At the r2SCAN+rVV10 level, one In atom on free-standing monolayer 1T-HfSe2 with two Se vacancies, one in each face and as close as they can be (at the transition state for passing through) (remark: the spin state depends on the k-mesh) shows a Hirshfeld moment of In of 0.28 μB and a net spin moment of 1 μB.
According to r2SCAN+rVV10, single indium adatom on suspended monolayer SnS$_2$ (1T polytype) without defects (at its most stable site) (remark: the spin state depends on the k-mesh) has a Hirshfeld moment of In of 0.01 μB and a net spin moment of 1 μB.